First-principles data

According to DFT (r2SCAN), Ir₆Mg₂B (Fm-3m) has a shear modulus of 109 GPa and a Young's modulus of 286 GPa.

According to DFT (r2SCAN), Hg₈Cu₃Pd₄ (I4/mmm) has a net moment of 0.00 μB per atom.

According to DFT (r2SCAN), TaZr₂NaN₄ (R-3m) has an energy of formation of -1.44 eV per atom.

At the DFT (r2SCAN) level, TaIrSr₂O₆ (I4/m) shows an energy of formation of -2.69 eV per atom.

At the hybrid DFT (HSE06) level, Bi₁₉RhMg₁₉Sr₂LiNa₁₈ (P1) shows a calculated band gap of 0.00 eV.

At the r2SCAN+U level, K₂MnSO₄F₃ (Pbcn) shows a largest atomic moment of 3.26 μB, a magnetisation of 0.00 T and a lead of parallel spins over the best other order of -15 meV per magnetic atom.

According to r2SCAN+rVV10, alpha-silver gallium oxide(01-12) (R-3m) has a semilocal ionisation energy of 5.75 eV and a semilocal electron affinity of 4.66 eV.

According to DFT (r2SCAN), Ta3VC4 (Pm-3m) has a volume of 10.8 Å³ per atom.

According to DFT (r2SCAN), Ru₄Y₃Si₄ (I4/mmm) has a shear modulus of 73 GPa and a Young's modulus of 185 GPa.

According to DFT (r2SCAN), Au₄Mg₂Ba (I4/mmm) has a net moment of 0.00 μB per atom.

At the DFT (r2SCAN) level, ReHfSi(11-21) (P-62m) shows a surface energy of 2.72 J/m².

According to r2SCANh, Ga₂₈As₆P₂₁N (R3) has an energy of formation of -0.51 eV per atom.

At the DFT (PBEsol) level, Ti3Os4Ge (Im-3m) shows a density of 14.35 g/cm³, an energy above competing phases of 18 meV/atom and a states at Fermi level of 0.09 per eV per atom.

At the DFT (r2SCAN) level, Tl₃TeO₃F₃ (R3m) shows a volume of 19.4 Å³ per atom.

According to r2SCAN+U, Cu3MgO4 (P42/m) has a calculated least direct gap of 1.45 eV.

At the derived from HSE06, and from the study of a defect (r2SCAN, against HSE06's band edges, with one trapped carrier's self-interaction removed) level, Be on Al's site in Cs3RbTlAl3S8 (Cc) shows a distance of the dopant's acceptor level from the nearer band edge of 1.37 eV.